* NiC2N2SeS [Cm]: optB86b-vdW maximum site-projected spin moment 1.270 μ_B
* BaSrLaRuO6 [R3], +1.5% uniaxial strain along [11-20]: GGA-PBEsol (remark: not the ground state) maximum site-projected spin moment 1.670 μ_B, energy relative to the unstrained structure 1.174 meV atom⁻¹, applied uniaxial stress (σ > 0 for tension) 1.716 GPa
* rhombohedral SrVO2 [R-3m, #166]: MS-B86bl (remark: not the ground state) maximum site-projected spin moment 2.561 μ_B
* CuAgCoBr4 [I-4], +3% uniaxial strain along [110]: r²SCAN maximum site-projected spin moment 2.502 μ_B, energy relative to the unstrained structure 1.073 meV atom⁻¹, applied uniaxial stress (σ > 0 for tension) 0.418 GPa
* Ti3RhCo2 [P4/mmm]: MGGAC (remark: doubtful) maximum site-projected spin moment 1.452 μ_B
* cubic BaSrIrNiO6 [F-43m, #216]: LDA (remark: doubtful: the cell isn't fully relaxed) maximum site-projected spin moment 0.000 μ_B, excess enthalpy over a mechanical mixture of Fm-3m Ba2IrNiO6 and Fm-3m Sr2IrNiO6 23.99 meV atom⁻¹
* rhombohedral MgCrF6 [R-3, #148]: HSE maximum site-projected spin moment 1.730 μ_B
* tetragonal CaMo2O4 [I41/amd, #141], under uniaxial strain of +1.2% in the [100] direction: AM05 maximum site-projected spin moment 1.548 μ_B
* tetragonal La2Mn2O3Te2 [I4/mmm, #139], biaxial ε_∥ = -1.6%, (100) plane: GGA-PBEsol (remark: doubtful: the result may have an error that comes from the set-up or the analysis) maximum site-projected spin moment 3.707 μ_B
* triclinic AuO2F6 [P-1, #2], pressurized to 3 GPa: vdW-DF-C09 maximum site-projected spin moment 0.500 μ_B
* tetragonal KCoO2 [P4/nmm, #129], biaxial ε_∥ = +1%, (001) plane: LDA+U (remark: not the ground state) maximum site-projected spin moment 2.991 μ_B
* orthorhombic CuSiO3 [Pmma, #51]: HSE (remark: not the ground state) maximum site-projected spin moment 0.777 μ_B
* cubic MnSnF6 [Fm-3m, #225]: r2SCAN+SOC (remark: not the ground state) maximum site-projected spin moment 4.631 μ_B, maximum absolute site-resolved orbital moment m_orb 0.000 μ_B
* BeMn3Te4 [Cm]: LDA maximum site-projected spin moment 3.909 μ_B
* rhombohedral RbOsF6 [R-3m, #166]: HSE (remark: doubtful) maximum site-projected spin moment 1.726 μ_B, harmonic mean of the directional hole effective masses 6.547 m_0
* rhombohedral Ba2OsBiO6 [R-3, #148]: HSE (remark: not the ground state) maximum site-projected spin moment 1.695 μ_B